Simulation summary

| crystal | symmetry | case | method | ionisation energy [eV] |
|---|---|---|---|---|
| (100)-oriented CdSn4Se5 surface | I4/m, no. 87 | 14.0 Å thick layer | WC | 4.24 |
| (001)-oriented CaCO3 surface | P-1, no. 2 | 12.5 Å thick layer | LDA | 6.00 |